DFT results

ScGe2SbTe5 (P3m1), neutral Sb vacancy, 36-atom cell, from the pure elements | rev-vdW-DF2 | formation enthalpy 1.25 eV
ordered Sn0.1875Si0.3125Ge0.5 (P1, No. 1), neutral Sn monovacancy (site 2 of 3), 32-atom cell, from the pure elements | PET-OMat-S (machine-learned potential) | formation enthalpy 2.36 eV